DFT results

Formula & Symmetry & System & Method & Result \\
\hline
SrFCl & P4/nmm & in the BaFCl lattice & r2SCAN & calculated E$_{gap}$ 5.7 eV \\
Pb$_3$TiF$_{10}$ & Pmmm & - & PBEsol0 & calculated E$_{gap}$ 4.0 eV \\
TaSi$_3$C$_4$ & Pm & under an applied pressure of 3 GPa & PBEsol & ρ$_{calc}$ 5.591 g/cm^3; nearest-neighbor distance averaged over all atoms 1.776 Å; minimum first-shell coordination distance d$_{min}$ of Ta 2.126 Å; volume change -24.97 % \\
Li$_2$GaAlO$_4$ & C2/m & ε$_{biax}$ = -1% in the (001) plane & PBE & lattice parameter a 9.698 Å; unit-cell parameter b 2.856 Å; lattice constant c 5.038 Å; ρ$_{calc}$ 4.207 g/cm^3; nearest-neighbor distance averaged over all atoms 1.988 Å; minimum first-shell coordination distance d$_{min}$ of Al 1.939 Å \\